First-principles data

diamond cubic Si (space group Fd-3m), N on Si's site next to Pt on Si's site, charge 0, spin 1/2, about C1 symmetry, nucleus: Si with 4 Si at 2.35 to 2.37 Å, 3.83 Å from the atom with the most spin by HSE (remark: this charge is never the stable one; the isotropic part lacks core polarization) => ²⁹Si principal hyperfine coupling constant (smallest in magnitude) -33.9 MHz, intermediate-magnitude principal value of the ²⁹Si hyperfine tensor -35.5 MHz, largest-magnitude principal value of the ²⁹Si hyperfine tensor -48.2 MHz